Computed values

Fe7Co (space group I4/mmm) by DFT-LDA → D(E) averaged from about 0.2 eV below to about 0.2 eV above EF 0.990 states/eV per atom, spin polarisation of the electronic states near the Fermi level 26.27 %, max. atomic spin moment ms 2.235 μB, E_MCA (positive: easy axis, negative: easy plane) -0.007 meV atom⁻¹, volumetric magnetocrystalline anisotropy Kmc (positive for easy axis, negative for easy plane) -0.100 MJ/m³, M_orb for the most magnetic atomic species 0.035 μB
SrZn2Sb2 (space group P-3m1), +2.4% uniaxial strain along [1-100] by rev-vdW-DF2 → D(E) averaged from about 0.2 eV below to about 0.2 eV above EF 0.056 states/eV per atom